Calculated properties

a neutral Sc atom interacting with a neutral Mn atom in vacuum (lowest-energy state found, ratio of the interatomic potential to the unscreened nuclear repulsion) was studied in scalar-relativistic r2SCAN (remark: not checked against measurements), where its screening function of the repulsive pair potential at 0.5 Å equals 0.0659, its screening function of the repulsive pair potential at 0.6 Å equals 0.0420, its screening function of the repulsive pair potential at 0.7 Å equals 0.0262, its screening function of the repulsive pair potential at 0.8 Å equals 0.0168, its screening function of the repulsive pair potential at 0.9 Å equals 0.0110 and its screening function of the repulsive pair potential at 1 Å equals 0.00729. a neutral As atom interacting with a neutral Y atom in vacuum (lowest-energy state found, ratio of the interatomic potential to the unscreened nuclear repulsion) was studied in scalar-relativistic r2SCAN (remark: not checked against measurements), where its screening function of the repulsive pair potential at 1.3 Å equals 0.00323, its screening function of the repulsive pair potential at 1.4 Å equals 0.00229, its screening function of the repulsive pair potential at 1.5 Å equals 0.00161, its screening function of the repulsive pair potential at 1.6 Å equals 0.00106, its screening function of the repulsive pair potential at 1.8 Å equals 0.000357 and its screening function of the repulsive pair potential at 2 Å equals -7.48e-05.